Computed values

Formula & Space group & Case & Functional & Remark & Result \\
\hline
Li₂HPS₄ & P1 & - & r2SCAN & - & volume per atom 19 A^3/atom \\
Ge2PbSe2Te2 & C2/m & - & rev-vdW-DF2 & - & electronic density of states near the Fermi level (within about 0.2 eV) 0.442 states/eV per atom \\
CrV2CN2 & Fmmm & -0.5% biaxial strain in the (001) plane & PBEsol & - & unit-cell edge length a 4.044 Å; b lattice parameter 4.047 Å; c 12.38 Å; density 6.353 g/cm3; average nearest-neighbor distance 1.973 Å; min. V–1NN distance 1.919 Å \\
CoNi₅Al & I4mm & - & LDA & - & electronic density of states near the Fermi level (within about 0.2 eV) 1.275 states/eV per atom; degree of spin polarisation around E_F -65.12 %; maximum local spin moment 1.609 μ_B \\
ordered Ba₀.₅Sr₀.₅MgIn₃ & C222 & ε_biax = -4.5% in the (001) plane & PBEsol & - & volume per atom 26 A^3/atom \\
Pb₃Zn₃SeTe₅ & Cm & - & MACE-MPA-0 (machine-learned potential) & doubtful: it relaxed to a cell whose proportions differ from the given one's by over 8% & lowest optical-branch frequency at the BZ center (negative for an imaginary mode) 19.84 cm^-1 \\
LaRh₂Ga₂ & P4/nmm & - & HSE06 & - & volume per atom 19 A^3/atom \\
ordered CdS₀.₂₅Te₀.₇₅ & P3m1 & - & PBEsol & - & theoretical bandgap energy 0.2 eV \\
YSc₂Si₄ & Immm & - & WC & - & electronic density of states near the Fermi level (within about 0.2 eV) 0.328 states/eV per atom \\
ordered In₀.₈Al₀.₂P₀.₆Sb₀.₂As₀.₂ & Cc & P1 configuration, 100% heteroatomic pairs & r2SCANh & doubtful: it includes the strain energy of another functional's geometry & energy relative to the Cm ordering 0.427 meV/atom \\
Y₂AsBi & P4/mmm & - & r2SCAN & - & electronic density of states near the Fermi level (within about 0.2 eV) 0.081 states/eV per atom; arithmetic mean of the Voigt and Reuss shear moduli 44.88 GPa; E_Hill 110.4 GPa; elastic stiffness constant C11 125.0 GPa; elastic stiffness constant C12 57.17 GPa; elastic stiffness constant C13 22.15 GPa \\
ordered Ag₃Ta₀.₅Nb₀.₅S₄ & P4̄m2 & - & PBEsol & - & theoretical minimum direct energy gap 1.767 eV \\